With HSE, we obtain for C on Al's site next to Zn on Al's site in α-Al2O3 (space group R-3c) (remark: shallow levels aren't counted) a highest stable charge of 3 e.